Simulation summary

1. Hg4Na6Cs [P4/mmm]: r2SCAN spectral width of the transparent region above the lowest plasmon frequency 0.00 eV, width of the hyperbolic energy window 0.00 eV, CIE 1976 a,b chroma 30, CIELAB L* 86, CIE a* -11, b* 27
2. ScCa2O3 [P-3m1]: r2SCAN spectral width of the transparent region above the lowest plasmon frequency 3.19 eV, width of the hyperbolic energy window 0.60 eV, CIE 1976 a,b chroma 68, CIELAB L* 75, CIE a* 0.00, b* 68
3. Ga11Se16 [P-4m2]: r2SCAN spectral width of the transparent region above the lowest plasmon frequency 0.83 eV, width of the hyperbolic energy window 0.00 eV, CIE 1976 a,b chroma 5, CIELAB L* 61, CIE a* 0.00, b* -5
4. terbium disulfide [P4/nmm]: r2SCAN+rVV10 spectral width of the transparent region above the lowest plasmon frequency 0.00 eV, width of the hyperbolic energy window 1.95 eV, CIE 1976 a,b chroma 44, CIELAB L* 71, CIE a* 8, b* 43
5. Sn2LiTe3 [P-3m1]: r2SCAN+rVV10 spectral width of the transparent region above the lowest plasmon frequency 0.00 eV, width of the hyperbolic energy window 0.00 eV, CIE 1976 a,b chroma 3, CIELAB L* 78, CIE a* -1, b* 3
6. Sr3Ge2N2 [P21/m]: r2SCAN spectral width of the transparent region above the lowest plasmon frequency 0.39 eV, width of the hyperbolic energy window 0.80 eV, CIE 1976 a,b chroma 7, CIELAB L* 63, CIE a* -7, b* -1
7. Al5MgO8 [F-43m]: r2SCAN spectral width of the transparent region above the lowest plasmon frequency 0.00 eV, width of the hyperbolic energy window 0.00 eV, CIE 1976 a,b chroma 38, CIELAB L* 28, CIE a* 32, b* 21
8. Sc5Se4S [I4/m]: r2SCAN spectral width of the transparent region above the lowest plasmon frequency 0.00 eV, width of the hyperbolic energy window 0.00 eV, CIE 1976 a,b chroma 47, CIELAB L* 69.8, CIE a* 8, b* 46
9. ZnAg3Sr4 [Pmm2]: r2SCAN spectral width of the transparent region above the lowest plasmon frequency 0.00 eV, width of the hyperbolic energy window 0.00 eV, CIE 1976 a,b chroma 5, CIELAB L* 84, CIE a* -1, b* 5
10. Ti2ON [P4/mmm]: r2SCAN spectral width of the transparent region above the lowest plasmon frequency 0.00 eV, CIE 1976 a,b chroma 8, CIELAB L* 94, CIE a* 0.00, b* 8, smallest principal plasma frequency ħω_p 6.24 eV
11. Al2Sr3Ge2 [Immm]: r2SCAN spectral width of the transparent region above the lowest plasmon frequency 0.05 eV, width of the hyperbolic energy window 0.37 eV, CIE 1976 a,b chroma 2, CIELAB L* 72, CIE a* 0.00, b* -2
12. TiScN2 [R-3m]: r2SCAN spectral width of the transparent region above the lowest plasmon frequency 0.00 eV, width of the hyperbolic energy window 0.00 eV, CIE 1976 a,b chroma 5, CIELAB L* 51, CIE a* 5, b* 1
13. CrCuCs2S4 [Fddd]: r2SCAN spectral width of the transparent region above the lowest plasmon frequency 0.28 eV, width of the hyperbolic energy window 0.29 eV, CIE 1976 a,b chroma 11, CIELAB L* 54, CIE a* -6, b* 9
14. La2NF [R-3m]: r2SCAN spectral width of the transparent region above the lowest plasmon frequency 0.00 eV, width of the hyperbolic energy window 0.06 eV, CIE 1976 a,b chroma 50, CIELAB L* 82, CIE a* -9, b* 49
15. HfZr5N6 [C2/m]: r2SCAN spectral width of the transparent region above the lowest plasmon frequency 0.16 eV, width of the hyperbolic energy window 0.00 eV, CIE 1976 a,b chroma 8, CIELAB L* 97, CIE a* -2, b* 8